Calculations on KBe<sub>2</sub>B<sub>3</sub>O<sub>7</sub> in C2/c with r2SCAN yield a percent change of axes for 1 percent of volume (a) of 0.18, a percent change of axes for 1 percent of volume (b) of 0.00 and a percent change of axes for 1 percent of volume (c) of 0.85.
With r2SCAN+rVV10, we obtain for Ge4As2Te7 in R-3m a percent change of axes for 1 percent of volume (a) of 0.20 and a percent change of axes for 1 percent of volume (c) of 0.61.
With r2SCAN+U, we obtain for PdCrO<sub>2</sub> delafossite a percent change of axes for 1 percent of volume (a) of 0.45 and a percent change of axes for 1 percent of volume (c) of 0.11.
Calculations on stannite Cu<sub>2</sub>BeSnS<sub>4</sub> with r2SCAN yield a percent change of axes for 1 percent of volume (a) of 0.33 and a percent change of axes for 1 percent of volume (c) of 0.35.